orthorhombic tridymite (SiO2) (C2221), +1.12% shear strain between [001] and [010] by PBE0@PBE => theoretical band gap 8.03 eV [observed: unstrained SiO2 (amorphous, fused silica): band gap = 9.0 eV (298 K)]
β-NiAl by DFT-PBE (remark: without LO-TO splitting) => highest zone-center phonon frequency 290 cm⁻¹